First-principles data

At the LDA level, Sn2Ge5Pb (P3m1) shows an energy of formation of 0.11 eV per atom.
At the SevenNet-l3i5 (machine-learned potential) level, Hf3Zr2O4N (R3m) shows an energy of formation of -2.14 eV per atom.
According to MACE-MPA-0 (machine-learned potential), Fe4HgPb (P-6m2) has an energy of formation of 0.53 eV per atom.
According to PBE, the Mo-Pt-Ni compound Mo4PtNi3 (P4/mmm) (remark: doubtful: it includes the strain energy of another functional's geometry) has an energy of formation of -0.06 eV per atom.
According to TPSS, SrBiFeMnO6 (R3) (remark: doubtful: it includes the strain energy of another functional's geometry) has an energy of formation of -1.82 eV per atom.
According to r²SCAN+rVV10, the lanthanum bismuth aluminum oxide LaBiAl2O6 (P4/nbm) (remark: doubtful: it includes the strain energy of another functional's geometry) has an energy of formation of -3.07 eV per atom.
According to WC, Au2O3Br (R-3m) has an energy of formation of 0.08 eV per atom.
At the LDA level, TiNb2Se6 (R-3) shows an energy of formation of -0.98 eV per atom.
At the PBEsol level, the hafnium ruthenium nitride Hf4RuN5 (I4/mmm) (remark: doubtful: it includes the strain energy of another functional's geometry) shows an energy of formation of -1.50 eV per atom.
At the PBE level, Sn2CdZnO4 (Cm) shows an energy of formation of -1.14 eV per atom.
According to PET-OMat-S (machine-learned potential), In2AlP2Sb (Imm2) has an energy of formation of -0.22 eV per atom.
According to PBE+D3(BJ), the La-Ag-Cu-Al compound La2Ag3Cu3Al4 (Amm2) (remark: doubtful: it includes the strain energy of another functional's geometry) has an energy of formation of -0.31 eV per atom.